{"compound": "tetragonal Nb₂W₂Mo", "space_group": "I4/mmm, No. 139", "system": "Nb-site Hf, 10% Hf doping", "method": "LDA", "electronic DOS in a window of about ±0.4 eV centered on the Fermi energy [states/eV per atom]": 0.548}
{"compound": "monoclinic HfVSe₂Te₂", "space_group": "Pm, No. 6", "system": "freestanding sheet, 1-layer", "method": "PBE", "remark": "doubtful", "work function Φ [eV]": 5.13}
{"compound": "tetragonal KMgScN₂", "space_group": "P4̄m2, No. 115", "system": "neutral Mg vacancy, calculated in a cell of 40 atoms", "method": "optB88-vdW", "total spin magnetic moment of the cell [μ_B]": 2, "maximum atom-resolved spin moment [μ_B]": 0.195}
{"compound": "orthorhombic Zr₃WRu₂Si₃(010) surface", "space_group": "Amm2, No. 38", "system": "5.9-Å-thick slab", "method": "BLYP", "electronic DOS in a window of about ±0.2 eV centered on the Fermi energy [states/eV per atom]": 0.940}
{"compound": "Hf4ZrN5", "space_group": "C2/m", "system": "neutral H interstitial, 30-atom cell, from the pure elements", "method": "r2SCAN", "ΔE_f [eV]": 1.25}
{"compound": "B2 FeRh(110) surface", "space_group": "Pm3̄m, No. 221", "system": "8.4-Å-thick slab", "method": "PW91", "calculated electronic band gap [eV]": 0.00}
{"compound": "Mo4Se5Te3", "space_group": "P3m1", "method": "PBE+D3(BJ)", "a-axis lattice constant [Å]": 3.358, "c [Å]": 26.14}
{"compound": "monoclinic AgSbBr₄", "space_group": "P2/m, No. 10", "system": "freestanding sheet, 1-layer", "method": "LDA", "remark": "doubtful", "hole conductivity effective mass (directional harmonic mean) [m_e]": 1.064}
{"compound": "tetragonal AgCuAl₂(110) surface", "space_group": "P4mm, No. 99", "system": "9.9-Å-thick slab", "method": "PBE+D3(BJ)", "work function Φ [eV]": 4.36}
{"compound": "hexagonal YAgPb", "space_group": "P6̄2m, No. 189", "method": "PBE", "remark": "doubtful: the average over energy may be far from the value at the Fermi level itself, and can even change the other way", "electronic DOS in a window of about ±0.4 eV centered on the Fermi energy [states/eV per atom]": 0.247}
{"compound": "PdNi", "system": "(110) thin film, around 9 Å thick, {100} surface in the parent cubic setting", "method": "r2SCAN", "work function Φ [eV]": 4.88}
{"compound": "tetragonal RuCuAl₄(100) surface", "space_group": "I422, No. 97", "system": "5.9-Å-thick slab", "method": "LDA", "electronic DOS in a window of about ±0.2 eV centered on the Fermi energy [states/eV per atom]": 0.628}
{"compound": "BaPbSn2F8", "system": "neutral F vacancy (site 3 of 4) in a sheet, 24-atom cell", "method": "PBEsol", "remark": "doubtful", "VBM depth below vacuum [eV]": 2.94}
{"compound": "cubic Hf₆ZrInN₈", "space_group": "Fm3̄m, No. 225", "method": "PET-OMAD-S (machine-learned potential)", "ΔH_f [eV per atom]": -1.60}
{"compound": "rock-salt PbSe", "space_group": "Fm-3m", "system": "(001) surface, 18.5 Å film", "method": "r2SCAN", "electron affinity χ [eV]": 3.44, "experiment": "PbSe (Fm-3m): electron affinity = 4.2 eV"}
{"compound": "orthorhombic Nb₄TaC₃N₂", "space_group": "Amm2, No. 38", "method": "r2SCAN", "calculated electronic band gap [eV]": 0.00}
{"compound": "cubic Ba₂ZrTiO₆", "space_group": "Fm3̄m, No. 225", "method": "PBEsol", "mean electronic dielectric constant ε_∞": 5.685, "n_avg (long-wavelength limit, mean over directions)": 2.384, "extraordinary minus ordinary refractive index": 0.000}
{"compound": "HfTiSi2", "space_group": "Pmn21", "system": "Zr substituting for Ti, 25% Zr", "method": "WC", "electronic DOS in a window of about ±0.4 eV centered on the Fermi energy [states/eV per atom]": 0.336}
{"compound": "cubic MgLiBi(110) surface", "space_group": "F4̄3m, No. 216", "system": "9.3-Å-thick slab", "method": "rSCAN", "remark": "doubtful: it includes the strain energy of another functional's geometry", "γ_surf [J m⁻²]": -0.16}
{"compound": "orthorhombic NbO₂", "space_group": "Fddd, No. 70", "method": "SCAN", "electronic DOS in a window of about ±0.4 eV centered on the Fermi energy [states/eV per atom]": 0.240}
{"compound": "tetragonal LaLuN₂(110) surface", "space_group": "P4/mmm, No. 123", "system": "7.5-Å-thick slab", "method": "PBEsol", "work function Φ [eV]": 2.33}
{"compound": "tetragonal Al₂PAs", "space_group": "P4̄m2, No. 115", "system": "neutral As vacancy, pure-element reservoirs, 32-atom supercell", "method": "r2SCAN", "remark": "doubtful: it includes the strain energy of another functional's geometry", "ΔE_f [eV]": 4.28}
{"compound": "GeSb2Se2Te2", "space_group": "R3m", "system": "neutral Te interstitial, 28-atom cell, from the pure elements", "method": "rev-vdW-DF2", "ΔE_f [eV]": 2.14}
{"compound": "orthorhombic TiO₂(001) surface", "space_group": "Pnma, No. 62", "system": "18.0-Å-thick slab", "method": "optB86b-vdW", "electron affinity χ [eV]": 4.18, "experiment": "TiO2 (phase not stated): electron affinity = 4.2 eV (approximate, solar cell photoanode)"}
{"compound": "PtPdSi2", "space_group": "P21/m", "system": "(001) surface, 18.2 Å film", "method": "PBE", "mean distance to the closest neighbouring atom [Å]": 2.442, "z_max − z_min of the slab's atomic positions [Å]": 17.09, "smallest interatomic separation [Å]": 2.405}
{"compound": "trigonal CdZnSe₂(112̄0) surface", "space_group": "P3m1, No. 156", "system": "8.2-Å-thick slab", "method": "PET-MAD-S 1.6 (machine-learned potential)", "γ_surf [J m⁻²]": 0.30}
{"compound": "tetragonal LaPtGe(110) surface", "space_group": "I4₁md, No. 109", "system": "7.6-Å-thick slab", "method": "r2SCAN+rVV10", "calculated electronic band gap [eV]": 0.00, "experiment": "bulk LaPtGe (tI12 (LaPtSi type), I41md): band gap = 0 eV (a metal, no gap)"}
{"compound": "trigonal Ti₂W₂AlC₃", "space_group": "P3m1, No. 156", "system": "Al-site Ge (next to 6 Al and 6 Ti), 16.7% Ge doping", "method": "r2SCAN+rVV10", "electronic DOS in a window of about ±0.4 eV centered on the Fermi energy [states/eV per atom]": 0.296}
{"compound": "B1 TiC", "method": "PBEsol", "electronic DOS in a window of about ±0.4 eV centered on the Fermi energy [states/eV per atom]": 0.159, "Voigt–Reuss–Hill shear modulus [GPa]": 191.2, "Young's modulus (Voigt–Reuss–Hill average) [GPa]": 463.5, "C11 [GPa]": 554.4, "C12 [GPa]": 125.5, "C44 [GPa]": 177.1, "experiment": "shear modulus = 186 GPa (single crystal, 298 K, carbon-deficient, C/Ti 0.91), Young's modulus = 450 GPa (fcc), C11 = 512 GPa (single crystal), C12 = 113 GPa (cubic, single crystal, 298 K), C44 = 178.8 GPa"}
{"compound": "monoclinic Nb₃Al₈", "space_group": "C2/m, No. 12", "system": "Al-site Zn (site 2 of 4), substitution level 1/24", "method": "PET-MAD-S 1.6 (machine-learned potential)", "substitutional energy [eV]": 0.46}
{"compound": "monoclinic In₂Ga₄P₅As", "space_group": "Pm, No. 6", "method": "PBEsol", "ΔH_f [eV per atom]": -0.30}
{"compound": "hexagonal PbSiC₂", "space_group": "P6₃mc, No. 186", "method": "HSE06@PBE", "calculated lowest direct bandgap [eV]": 1.365}